Computed values

When a nearest-neighbor H_{i}–Cu_{Ga} pair in cubic GaAs (total spin moment of 1 μB in the 0 charge state and 0 μB in the -1 charge state) is calculated with DD-r2SCAN + one-dimensional multiphonon theory with HSE06 coupling (remark: from an extrapolated curve; such values missed their lab check badly, and real capture can be far faster), the direct multiphonon capture cross-section at 300 K (hole capture at charge -1) is 6.8e-15 cm².
When Sr_{Al} in zinc-blende AlP is calculated with HSE06 (remark: not checked against measurements), the highest stable charge is 1 e and the lowest stable charge is -1 e.
When interstitial H (charge 0; as H on metal; nearest metals Zn at 1.7 Å, Zn at 1.7 Å, Ga at 2.5 Å, Zn at 2.9 Å and In at 3.4 Å) in amorphous InGaZnO_x (In/Ga/Zn molar ratio 1/3/6) is calculated with HSE06 (remark: not checked against measurements; a learned potential made the glass; the structure isn't a minimum in HSE06), the energy relative to the mean of the two neighbouring charge states (positive if this form is never stable, counting only the hydride at -1) is 2.23 eV.
We ran r2SCAN+rVV10 on the reaction N-H* + Mg(EtCp)2 → N-Mg(EtCp)* + EtCpH (first ligand exchange) on β-Si3N4(0001) with 6.0 NH2 and 6.0 NH per nm² (1.50 nm² cell) and found that its Hirshfeld charge of the reacting H atom (at the transition state) is 0.05 e, its Hirshfeld charge of the reacting Mg atom (at the transition state) is 0.48 e, its highest occupied level of the slab (after the step, with any gaseous product gone, relative to vacuum) is -4.96 eV, its lowest unoccupied level of the slab (after the step, with any gaseous product gone, relative to vacuum) is -1.13 eV and its change in the cell's outward dipole (after the step, with any gaseous product gone, from the surface before the step) is -0.59 e Å.
When Si2H6 adsorbed on Si-terminated NbSi2(10-12) precovered with 6.5 Br per nm² (1.53 nm² cell) is calculated with rev-vdW-DF2 (remark: the surface itself rearranges; an adsorbed state may be short-lived), the net Bader charge on the adsorbate is -0.01 e, the work function change on adsorption is 0.02 eV and the highest harmonic wavenumber of the adsorbate is 2167 cm-1.
We ran HSE06+D3(BJ)//r2SCAN+rVV10 on an isolated Re adatom on single-layer MoS2 (not reacted with the substrate) (remark: the same calculation in r2SCAN+rVV10 missed its lab check; the intact adatom is only metastable) and found that its binding energy against the free atom (positive if bound) is 1.57 eV.
We ran r2SCAN on r2SCAN+rVV10 geometries on a substrate-free ZrO2 film with a thickness of 6 cation layers, cut parallel to the (001) plane of the polar Pca21 crystal (polar axis along c, 1×2 cell of 53 Å² with 1 Zn on Zr sites in the middle layers, 1 O vacancy, and 2 each of OH⁻ added on the positive face and H⁺ on the negative face) (remark: not checked against measurements; the doped film is only metastable; includes a rearrangement of a face) and found that its solution energy (taking up wurtzite ZnO and giving off monoclinic ZrO2) is 0.712 eV per Zn.
We ran HSE06 on r2SCAN geometries on an O atom (bonded to 1 In and 3 Zn; 2.74 Å from the defect) at interstitial H (charge -1; as H on metal; nearest metals Ga at 1.6 Å, In at 1.9 Å, Zn at 2.7 Å, Zn at 3.0 Å and Ga at 3.2 Å) in amorphous InGaZnO_x (In/Ga/Zn molar ratio 2/1/3) (remark: such values missed their lab check; a learned potential made the glass; usually not the lowest form at this charge) and found that its quadrupole coupling C_Q of ¹⁷O is 2.25 MHz.
When an S atom (bonded to 3 W at 2.37 to 2.38 Å; 3.2 Å from the defect's centre; 1.4 Å into the monolayer WS2 from the other interface) at an S vacancy (charge -1; spin moment 1 μB; 1.5 Å into the monolayer WS2 from the interface) in a stack of amorphous HfO2/monolayer WS2 stack is calculated with PBEsol ΔSCF on HSE06+D3(BJ) geometries (remark: atoms' shifts narrowly missed their lab check; one small model of the interface; the mean of any spin-split line), the core-level S 2p binding-energy shift (relative to the mean line inside the monolayer WS2 without the defect) is -0.55 eV.
We ran optB86b-vdW on r2SCAN geometries on interstitial Pd in ZrC (space group Fm-3m) (remark: not checked against measurements; it pushes an atom of C off its site) and found that its solution energy (against bulk Pd) is 5.91 eV.
When a Cl atom (in Cl3OW; bonded to W, and to Co of the surface) of reacted WOCl4 (split into Cl3OW (on Co) and Cl (on Co)) on Co(0001) (clean surface) (adsorption density 1.19 nm⁻²) is calculated with r2SCAN ΔSCF on r2SCAN+rVV10 geometries (remark: not checked against measurements; other products may be lower), the core-level Cl 2p3/2 binding-energy shift (relative to Cl bonded to W in gaseous WOCl4, after adding the adsorbate-free surface's work function) is -2.26 eV, the initial-state part of the Cl 2p3/2 shift (relative to Cl bonded to W in gaseous WOCl4, after adding the adsorbate-free surface's work function) is 0.22 eV and the final-state (screening) part of the Cl 2p3/2 shift (relative to Cl bonded to W in gaseous WOCl4, after adding the adsorbate-free surface's work function) is -2.48 eV.
When Os on Ti's site in tetragonal SrTiO3 (space group I4/mcm) (charge -1, spin 1/2, about C4h symmetry, nucleus: Ti with 6 O at 1.90 to 1.99 Å, 3.89 Å from the atom with the most spin, mean of 4 alike) is calculated with DD-PBE0 on HSE06 geometries (remark: not checked against measurements; some of the distortion may be the host's own), the quadrupole coupling eQVzz/h of ⁴⁷Ti is 4.74 MHz.
When a nearest-neighbor C_{i}–Ge_{C} pair in cubic diamond (C) (charge -1, spin 1/2, about Cs symmetry, nucleus: Ge with 5 C at 1.80 to 2.08 Å, part of the defect, 2.43 Å from the atom with the most spin) is calculated with r2SCAN on HSE06 geometries (remark: the isotropic part lacks core polarization), the isotropic ⁷³Ge hyperfine coupling a is -1.48 MHz and the axial ⁷³Ge hyperfine coupling b (A∥ = a + 2b) is -0.21 MHz.
We ran HSE06 ΔSCF on r2SCAN geometries on an In atom (with a share of the trapped electrons; neighbours O at 2.13, 2.23, 2.24, 2.31 and 2.60 Å; nearest metal Ga at 2.76 Å; 2.87 Å from the defect) at an O vacancy holding one H (charge -1; as H on metal; the missing O was bonded to 2 In, 1 Ga and 1 Zn; nearest metals In at 2.1 Å, Zn at 2.1 Å, Ga at 2.3 Å, In at 2.9 Å and Ga at 3.4 Å) in amorphous InGaZnO_x (In/Ga/Zn molar ratio 2/3/1) (remark: not checked against measurements; a learned potential made the glass; it may ionize in a larger cell; metals trap two of the electrons, and in HSE06 such forms are almost never as stable as charge +1; without the cell's charged background, about 0.2 eV higher per unit of positive charge) and found that its core-level In 3d binding-energy shift (relative to its element's mean in the defect-free film) is -0.52 eV.
We ran r2SCAN+rVV10 on monoclinic (P21/c) HfO2 with Sc on 12.5% of the cation sites and W on 6.25% of the cation sites (stress-free, one quasi-random Hf26Sc4W2O64 cell) (remark: not checked against measurements) and found that its shortest edge of the pseudocubic cell is 5.073 Å, its middle edge of the pseudocubic cell is 5.168 Å and its longest edge of the pseudocubic cell is 5.239 Å.
We ran HSE06-D3(BJ)//r2SCAN+rVV10 on the ligand transfer F* + Al(C2H5)3 → C2H5* + AlF(C2H5)2, which hands C2H5 to a top Ga atom (originally bonded to 5 F) on GaF3(01-12) at its fivefold site (2.01 nm² cell) (remark: r2SCAN+rVV10 missed its lab check on barriers; a lower path may exist) and found that its activation barrier (from the adsorbed state) is 0.55 eV, its transition-state energy (relative to the separated reactants) is -2.10 eV and its reverse barrier (from the adsorbed products) is 0.45 eV.
We ran rev-vdW-DF2 on the band of the O-H stretch of weakly hydrogen-bonded OH bonded to Si (one mode per cell) at the reacting site before the step Hf-O-H* + ZnEt2 → Hf-O-ZnEt* + C2H6 (earlier: HfCl4 binds at O-H and loses Cl as HCl, then H2O replaces the grafted group's Cl with OH, releasing HCl (three times)) on α-cristobalite SiO2(101) slab bearing 4.9 single silanols (≡Si-OH) per square nanometer of surface (A_cell = 1.6 nm²) (remark: such values missed their lab check in r2SCAN+rVV10) and found that its harmonic wavenumber is 3637 cm-1.
We ran RPBE//rev-vdW-DF2 on the reaction SiHCl3* → SiCl3* + H* on Si-terminated Mo3Si(110) precovered with 5.9 I per nm² (1.35 nm² cell) (remark: the barrier may be too high, as the path starts above the reactants' lowest state; the layer rearranges into a higher form than its reference, and a lower one may exist; the reactant is unbound in this method, so this means little) and found that its activation barrier from the adsorbed reactant is 2.72 eV.
When cleavage fracture on a (10-10) plane decorated with Ca_Al substitutional defects in AlN (space group P63mc) (wurtzite phase, Ca areal density 1.62 nm⁻² (1 per 4 in-plane primitive cells), neutral supercell, cleavage plane between atomic layers separated by 1.79 Å, mixed Al/N termination on each side, Ca on the relaxed cleavage surface) is calculated with r²SCAN (remark: may depend on the slab's thickness; may be a surface state), the depth of the highest filled level below the vacuum level (of the face with Ca) is 4.41 eV.
We ran r2SCAN on r2SCAN+rVV10 geometries on an O atom (bonded to H and Si, and to Hf of the surface; donating an H bond to O) of intact adsorbed SiMe3(OH) on hydroxylated monoclinic HfO2(-111), with 2.3 terminal OH and 2.3 bridging OH per nm² (coverage 0.76 per nm²) and found that its Bader charge of O (ground state) is -1.51 e, its Bader charge of O (with the core hole, counting its charge) is -0.90 e and its adsorbate's gain of Bader electrons with the core hole (which overstates the charge transfer) is 0.18.
We ran RPBE//rev-vdW-DF2 on the reaction AlH3(N(CH3)3)* → AlH3* + N(CH3)3* on Al-terminated RuAl(100) precovered with 2.5 Me-amd per nm² (1.61 nm² cell, Me-amd: N,N'-dimethylacetamidinate) (remark: only an estimate, as no saddle converged; the clean surface's cell may differ in width; the top lies below the separated reactants or products) and found that its energy of the transition state less that on the clean surface, both relative to the gas is 0.74 eV.
When Rh on Al's site in α-Al2O3 (space group R-3c) (charge -3, spin 1/2, about C1 symmetry, nucleus: O with 3 Al at 1.81 to 1.83 Å and 1 Rh at 2.05 Å, 2.05 Å from the atom with the most spin) is calculated with DD-PBE0 on HSE06 geometries (remark: this charge is never the stable one), the isotropic ¹⁷O hyperfine coupling a is -4.19 MHz, the axial ¹⁷O hyperfine coupling b (A∥ = a + 2b) is -5.25 MHz, the quadrupole coupling eQVzz/h of ¹⁷O is -1.52 MHz and the net spin on the atom (in its Voronoi cell) is 0.033 electrons.
We ran r2SCAN+rVV10 on ZrO2 (Pca2₁) doped with Ce at 12.5% of the cation sublattice (film orientation (111), biaxial strain 0%, one Zr28Ce4O64 SQS, switching path: uniform, via tetragonal) (remark: this method missed its lab check; real films switch at far lower fields) and found that its intrinsic coercive field from the path's steepest slope (forward) is 7.1 MV/cm and its intrinsic coercive field from the path's steepest slope (backward) is 6.6 MV/cm.
We ran ωB97M-V/SMD//B3LYP-D4 on the aqueous cleavage of the Ti-O bond of Ti(OH)F2-OTi(OH)3 (a cluster model of TiO2) by OH⁻ (3 further explicit waters, etchant at 1 mol/L, hydrolysis) (remark: this method missed its lab check; includes the metal's uptake of water; the metal may hold too few waters; forms with a further bridge, which can be much lower, were left out) and found that its electronic energy of the reactant complex relative to the separated reactants is -163.8 kJ/mol, its electronic energy of the transition state relative to the separated reactants (Ti-O breaks) is -130.3 kJ/mol and its electronic energy of the product complex relative to the separated reactants is -133.1 kJ/mol.